Calculated properties

At the PBEsol level, Ta3Nb4Fe (P4/mmm) (spins alternating (100) planes) shows a net magnetic moment μ of 0.00 Bohr magnetons per atom. According to HSE06+D3(BJ), monoclinic C12H12S4 (P21/c, No. 14) (remark: doubtful: the cell isn't fully relaxed) has a calculated smallest direct gap of 2.448 eV and a hole effective mass mh* harmonically averaged over directions of 0.887 m₀.